Computed values

dried amorphous SiO$_{2}$ surface with strained, exposed Si and a free OH density of 1.4 nm⁻², C atom (in C2H6N; bonded to 3 H and N; one of 2 alike) of reacted SiH(NMe2)3 (split into C4H13N2Si (on O) and C2H6N (on Si)), surface concentration Γ = 0.69 nm⁻² by r²SCAN+rVV10 (remark: one small patch, and a learned potential made the glass; the surface is metastable, as it has a lower form; other products may be lower) → shortest C–H bond 1.09 Å, longest C-H bond distance 1.10 Å, bonded C–N distance 1.45 Å, Δz above the uppermost heavy atom of the adsorbate-free surface 0.5 Å
bare C54-TiSi2(001), C atom (in C8H24N4Ta; bonded to 3 H and N, and to Ti of the surface) of reacted Ta(NMe2)5 (split into C8H24N4Ta (on Si and Ti) and C2H6N (on Ti)), coverage 0.64 per nm² by r²SCAN+rVV10 (remark: the thin slab distorts; the surface is metastable, as it has a lower form; other products may be lower) → shortest C–H bond 1.10 Å, longest C-H bond distance 1.12 Å, bonded C–N distance 1.44 Å, bond length between adsorbate C and surface Ti 2.64 Å, Δz above the uppermost heavy atom of the adsorbate-free surface 2.5 Å